First-principles data

Calculations on cubic Fr2BaSrF6 (Fm-3m, #225) (biaxially strained by -1% in the (111) plane) with DFT-PBEsol (remark: without LO-TO splitting) yield a highest-frequency Γ mode without LO–TO splitting of 433 1/cm. Calculations on SrCa5Te6 (C2/m) with MACE-MPA-0 (machine-learned potential) (remark: without LO-TO splitting) yield a highest-frequency Γ mode without LO–TO splitting of 197 1/cm.